HSE06 on r²SCAN geometries run on amorphous InGaZnO_x (In/Ga/Zn molar ratio 2/1/1), In atom (bonded to 5 O at 2.11 to 2.27 Å), pristine, quenched model 5 (remark: such values missed their lab check, which had only other elements; a learned potential made the glass) finished: quadrupole coupling C_Q of ¹¹⁵In = 246 MHz
LAK on r²SCAN+rVV10 geometries run on 2H-WSe2 (P63/mmc) with V on 2% of the W sites (3.2×10²⁰ cm⁻³), bulk layered crystal, periodic array of neutral dopants, at the undoped r2SCAN+rVV10 lattice, no spin-orbit coupling (remark: the same calculation in HSE06 missed its lab check) finished: calculated change in the band gap on doping (between the host-like band edges) = -0.036 eV
r²SCAN run on amorphous In-Ga-Zn oxide (In:Ga:Zn = 1:3:2), In atom (bonded to 5 O; 3.02 Å from the defect) at an O vacancy holding one H (charge -1; as H on metal; the missing O was bonded to 2 In, 1 Ga and 1 Zn; nearest metals Ga at 1.8 Å, In at 1.9 Å, Zn at 2.6 Å, In at 3.0 Å and Ga at 3.6 Å) (remark: such values missed their lab check, which had only other elements; a learned potential made the glass; it may ionize in a larger cell; metals trap two of the electrons, and in HSE06 such forms are almost never as stable as charge +1) finished: quadrupole coupling C_Q of ¹¹⁵In = -388 MHz, field-gradient asymmetry η = 0.64
HSE06 ΔSCF run on HfO2/SiO2 on Si0.75Ge0.25(001) strained to Si, O atom (bonded to 1 Si at 1.60 Å and 2 Hf at 2.09 to 2.23 Å; 0.1 Å into the amorphous HfO2 from the SiO2/HfO2 interface nearest the channel's lower face) in a stack (remark: atoms' shifts narrowly missed their lab check; one small model of the interface; the alloy is an ordered stand-in; includes this model's interface dipole) finished: core-level O 1s binding-energy shift (relative to the mean line inside the amorphous SiO2 on the channel's upper face) = -0.46 eV
ωB97M-V/C-PCM//B3LYP-D4 run on F⁻-induced Si–N bond scission in SiF3-NH2 (a cluster representing silicon nitride) in water, associative attack at 1 molar etchant, with 3 more water molecules included explicitly (remark: this method missed its lab check; rough, as its top isn't a saddle; ωB97M-V's Si-N barriers are far below those from measured etch rates) finished: Gibbs energy barrier at 25 °C (largest rise from the reactants or any minimum reached first) = 38.3 kJ/mol, log10 of the Eyring rate per bond in s⁻¹ (25 °C, 1 mol/L of etchant) = 6.1
RPBE//PBE0-D3(BJ) run on gas-phase reaction CH3NC(CH3)NCO → CH3NC(CH3)N + CO (remark: not checked against measurements; a species has a lower, rearranged form) finished: reaction enthalpy at 298 K = 308.8 kJ/mol
HSE run on diamond cubic silicon [Fd-3m, no. 227], vacancy-hydrogen pair (V_Si–H_i), charge -1, spin 1, about C3v symmetry, nucleus: Si with 4 Si at 2.36 Å, 3.95 Å from the atom with the most spin, mean of 3 alike (remark: the ground state is unsure; the isotropic part lacks core polarization) finished: principal ²⁹Si hyperfine value (smallest in size) = -7.93 MHz, principal ²⁹Si hyperfine value (middle in size) = -8.16 MHz, principal ²⁹Si hyperfine value (largest in size) = -12.6 MHz
transition-state theory with Eckart tunneling on r²SCAN-D4//ωB97X-D3(BJ) run on protonolysis reaction TaF5 + CH3CH(CH3)OH → Ta(CH3CH(CH3)O)F4 + HF in the gas phase (remark: the same calculation in ωB97M-V missed its lab check on rates; overstated, as the saddle lies below the reactants) finished: log10 of the rate constant in cm³ molecule⁻¹ s⁻¹ (100 °C, high-pressure limit) = -12.5, log10 of the rate constant in cm³ molecule⁻¹ s⁻¹ (200 °C, high-pressure limit) = -13.0, log10 of the rate constant in cm³ molecule⁻¹ s⁻¹ (300 °C, high-pressure limit) = -13.3, log10 of the rate constant in cm³ molecule⁻¹ s⁻¹ (400 °C, high-pressure limit) = -13.6